First-principles data

Nb$_2$FePtSn$_2$ in I-42d, No. 122 by r2SCAN -> rms thermal displacement of Nb atoms parallel to c at 298 K 0.062 Å, rms thermal displacement of Nb atoms normal to the c axis at 298 K 0.062 Å, rms thermal displacement of Fe atoms parallel to c at 298 K 0.063 Å, rms thermal displacement of Fe atoms normal to the c axis at 298 K 0.064 Å, rms thermal displacement of Pt atoms parallel to c at 298 K 0.060 Å, rms thermal displacement of Pt atoms normal to the c axis at 298 K 0.060 Å
Y$_3$Mg$_2$TiS$_8$ in R-3m, No. 166 by r2SCAN -> rms thermal displacement of S atoms parallel to c at 298 K 0.093 Å, rms thermal displacement of S atoms normal to the c axis at 298 K 0.099 Å
SmSI-type hafnium nitride chloride by r2SCAN+rVV10 -> rms thermal displacement of Hf atoms parallel to c at 298 K 0.073 Å, rms thermal displacement of Hf atoms normal to the c axis at 298 K 0.060 Å, rms thermal displacement of N atoms parallel to c at 298 K 0.078 Å, rms thermal displacement of N atoms normal to the c axis at 298 K 0.069 Å, rms thermal displacement of Cl atoms parallel to c at 298 K 0.084 Å, rms thermal displacement of Cl atoms normal to the c axis at 298 K 0.094 Å
CsY(SeO$_3$)Cl$_2$ in P2$_1$/c, No. 14 by r2SCAN+rVV10 -> rms displacement of Se along the a axis at 298 K 0.089 Å, root mean square displacement (RMSD) of Se along the crystallographic b axis at 298 K 0.114 Å, rms thermal displacement of Se atoms parallel to c at 298 K 0.135 Å, rms displacement of Cl along the a axis at 298 K 0.167 Å, root mean square displacement (RMSD) of Cl along the crystallographic b axis at 298 K 0.226 Å, rms thermal displacement of Cl atoms parallel to c at 298 K 0.153 Å
MnTaWO$_6$ in P4$_2$nm, No. 102 by r2SCAN+U -> rms thermal displacement of Mn atoms parallel to c at 298 K 0.072 Å, rms thermal displacement of Mn atoms normal to the c axis at 298 K 0.081 Å, rms thermal displacement of Ta atoms parallel to c at 298 K 0.064 Å, rms thermal displacement of Ta atoms normal to the c axis at 298 K 0.063 Å, rms thermal displacement of W atoms parallel to c at 298 K 0.055 Å, rms thermal displacement of W atoms normal to the c axis at 298 K 0.059 Å
BaSr$_2$As$_4$ in Fdd2, No. 43 by r2SCAN+rVV10 -> rms displacement of Ba along the a axis at 298 K 0.109 Å, root mean square displacement (RMSD) of Ba along the crystallographic b axis at 298 K 0.116 Å, rms thermal displacement of Ba atoms parallel to c at 298 K 0.089 Å, rms displacement of Sr along the a axis at 298 K 0.109 Å, root mean square displacement (RMSD) of Sr along the crystallographic b axis at 298 K 0.099 Å, rms thermal displacement of Sr atoms parallel to c at 298 K 0.120 Å
V$_2$O$_3$(SeO$_4$)$_2$ in C2/c, No. 15 by r2SCAN -> rms displacement of V along the a axis at 298 K 0.079 Å, root mean square displacement (RMSD) of V along the crystallographic b axis at 298 K 0.089 Å, rms thermal displacement of V atoms parallel to c at 298 K 0.096 Å, rms displacement of Se along the a axis at 298 K 0.076 Å, root mean square displacement (RMSD) of Se along the crystallographic b axis at 298 K 0.083 Å, rms thermal displacement of Se atoms parallel to c at 298 K 0.085 Å
Cs3MnH5 in I4/mcm by r2SCAN -> rms thermal displacement of Cs atoms parallel to c at 298 K 0.182 Å, rms thermal displacement of Cs atoms normal to the c axis at 298 K 0.183 Å, rms thermal displacement of Mn atoms parallel to c at 298 K 0.143 Å, rms thermal displacement of Mn atoms normal to the c axis at 298 K 0.164 Å, rms thermal displacement of H atoms parallel to c at 298 K 0.244 Å, rms thermal displacement of H atoms normal to the c axis at 298 K 0.249 Å
ordered Mg$_{0.25}$Zn$_{0.75}$S in I-42m, No. 121 by r2SCAN -> rms thermal displacement of Mg atoms parallel to c at 298 K 0.105 Å, rms thermal displacement of Mg atoms normal to the c axis at 298 K 0.104 Å, rms thermal displacement of Zn atoms parallel to c at 298 K 0.104 Å, rms thermal displacement of Zn atoms normal to the c axis at 298 K 0.104 Å, rms thermal displacement of S atoms parallel to c at 298 K 0.093 Å, rms thermal displacement of S atoms normal to the c axis at 298 K 0.093 Å
CsSr$_2$Cl$_5$ in Immm, No. 71 by r2SCAN+rVV10 -> rms displacement of Cs along the a axis at 298 K 0.176 Å, root mean square displacement (RMSD) of Cs along the crystallographic b axis at 298 K 0.163 Å, rms thermal displacement of Cs atoms parallel to c at 298 K 0.158 Å, rms displacement of Sr along the a axis at 298 K 0.122 Å, root mean square displacement (RMSD) of Sr along the crystallographic b axis at 298 K 0.114 Å, rms thermal displacement of Sr atoms parallel to c at 298 K 0.116 Å
yttrium borate in P-1, No. 2 by r2SCAN -> rms displacement of Y along the a axis at 298 K 0.066 Å, root mean square displacement (RMSD) of Y along the crystallographic b axis at 298 K 0.063 Å, rms thermal displacement of Y atoms parallel to c at 298 K 0.065 Å, rms displacement of B along the a axis at 298 K 0.070 Å, root mean square displacement (RMSD) of B along the crystallographic b axis at 298 K 0.070 Å, rms thermal displacement of B atoms parallel to c at 298 K 0.070 Å
NaMgSb in P4/nmm, No. 129 by r2SCAN+rVV10 -> rms thermal displacement of Na atoms parallel to c at 298 K 0.144 Å, rms thermal displacement of Na atoms normal to the c axis at 298 K 0.191 Å, rms thermal displacement of Mg atoms parallel to c at 298 K 0.130 Å, rms thermal displacement of Mg atoms normal to the c axis at 298 K 0.109 Å, rms thermal displacement of Sb atoms parallel to c at 298 K 0.111 Å, rms thermal displacement of Sb atoms normal to the c axis at 298 K 0.108 Å
Ni2NbBO6 in Pnma by r2SCAN+U -> rms displacement of Ni along the a axis at 298 K 0.063 Å, root mean square displacement (RMSD) of Ni along the crystallographic b axis at 298 K 0.062 Å, rms thermal displacement of Ni atoms parallel to c at 298 K 0.066 Å, rms displacement of Nb along the a axis at 298 K 0.053 Å, root mean square displacement (RMSD) of Nb along the crystallographic b axis at 298 K 0.060 Å, rms thermal displacement of Nb atoms parallel to c at 298 K 0.054 Å
YbCuAl2 in R-3m by r2SCAN -> rms thermal displacement of Yb atoms parallel to c at 298 K 0.082 Å, rms thermal displacement of Yb atoms normal to the c axis at 298 K 0.084 Å, rms thermal displacement of Cu atoms parallel to c at 298 K 0.080 Å, rms thermal displacement of Cu atoms normal to the c axis at 298 K 0.113 Å, rms thermal displacement of Al atoms parallel to c at 298 K 0.091 Å, rms thermal displacement of Al atoms normal to the c axis at 298 K 0.080 Å
LiScSe2 in R-3m by r2SCAN -> rms thermal displacement of Li atoms parallel to c at 298 K 0.171 Å, rms thermal displacement of Li atoms normal to the c axis at 298 K 0.181 Å, rms thermal displacement of Sc atoms parallel to c at 298 K 0.104 Å, rms thermal displacement of Sc atoms normal to the c axis at 298 K 0.088 Å, rms thermal displacement of Se atoms parallel to c at 298 K 0.092 Å, rms thermal displacement of Se atoms normal to the c axis at 298 K 0.088 Å
Sr5As2P6 in C2/m by r2SCAN+rVV10 -> rms displacement of Sr along the a axis at 298 K 0.103 Å, root mean square displacement (RMSD) of Sr along the crystallographic b axis at 298 K 0.097 Å, rms thermal displacement of Sr atoms parallel to c at 298 K 0.105 Å, rms displacement of As along the a axis at 298 K 0.082 Å, root mean square displacement (RMSD) of As along the crystallographic b axis at 298 K 0.102 Å, rms thermal displacement of As atoms parallel to c at 298 K 0.097 Å
AgHf$_2$TeO$_8$ in Cmmm, No. 65 by r2SCAN -> rms displacement of Te along the a axis at 298 K 0.057 Å, root mean square displacement (RMSD) of Te along the crystallographic b axis at 298 K 0.051 Å, rms thermal displacement of Te atoms parallel to c at 298 K 0.053 Å, rms displacement of O along the a axis at 298 K 0.088 Å, root mean square displacement (RMSD) of O along the crystallographic b axis at 298 K 0.084 Å, rms thermal displacement of O atoms parallel to c at 298 K 0.077 Å
Rb$_5$TlCl$_6$ in C2/m, No. 12 by r2SCAN+rVV10 -> rms displacement of Cl along the a axis at 298 K 0.175 Å, root mean square displacement (RMSD) of Cl along the crystallographic b axis at 298 K 0.175 Å, rms thermal displacement of Cl atoms parallel to c at 298 K 0.175 Å
GaSiPS in P3m1 by r2SCAN+rVV10 -> rms thermal displacement of S atoms parallel to c at 298 K 0.120 Å, rms thermal displacement of S atoms normal to the c axis at 298 K 0.089 Å
SrZn(SeO4)2 in R-3 by r2SCAN -> rms thermal displacement of O atoms parallel to c at 298 K 0.121 Å, rms thermal displacement of O atoms normal to the c axis at 298 K 0.109 Å
Cs$_2$La$_2$PaSe$_6$ in C2/m, No. 12 by r2SCAN+rVV10 -> rms displacement of Pa along the a axis at 298 K 0.092 Å, root mean square displacement (RMSD) of Pa along the crystallographic b axis at 298 K 0.088 Å, rms thermal displacement of Pa atoms parallel to c at 298 K 0.115 Å, rms displacement of Se along the a axis at 298 K 0.113 Å, root mean square displacement (RMSD) of Se along the crystallographic b axis at 298 K 0.112 Å, rms thermal displacement of Se atoms parallel to c at 298 K 0.119 Å
tin disulfide in R-3m, No. 166 by r2SCAN+rVV10 -> rms thermal displacement of Sn atoms parallel to c at 298 K 0.143 Å, rms thermal displacement of Sn atoms normal to the c axis at 298 K 0.082 Å, rms thermal displacement of S atoms parallel to c at 298 K 0.113 Å, rms thermal displacement of S atoms normal to the c axis at 298 K 0.102 Å
KBe$_2$B$_3$O$_7$ in C2/c, No. 15 by r2SCAN -> rms displacement of K along the a axis at 298 K 0.101 Å, root mean square displacement (RMSD) of K along the crystallographic b axis at 298 K 0.107 Å, rms thermal displacement of K atoms parallel to c at 298 K 0.129 Å, rms displacement of Be along the a axis at 298 K 0.080 Å, root mean square displacement (RMSD) of Be along the crystallographic b axis at 298 K 0.073 Å, rms thermal displacement of Be atoms parallel to c at 298 K 0.099 Å
Ca5TaN5 in Pbcm by r2SCAN -> rms displacement of N along the a axis at 298 K 0.086 Å, root mean square displacement (RMSD) of N along the crystallographic b axis at 298 K 0.091 Å, rms thermal displacement of N atoms parallel to c at 298 K 0.088 Å